First-principles data

* hexagonal Ga2Cu3Dy (P6/mmm, hexagonal): PBEsol E_form -0.34 eV atom⁻¹
* tetragonal ZrTe (P4/nmm, tetragonal), -2.4% (001) biaxial strain: optB88-vdW (remark: without LO-TO splitting) highest phonon wavenumber at q = 0 (without LO–TO splitting) 203 1/cm
* Mo6B3C (Amm2), -1.5% biaxial strain in the (001) plane, other dimensions held: SevenNet-0 (machine-learned potential) total energy per atom referenced to zero strain 12.03 meV/atom, ⟨σ_∥⟩ (tension positive) -11.61 GPa
* Ti3NbCN3 (R3m): PBEsol volume 9.8 Å³ per atom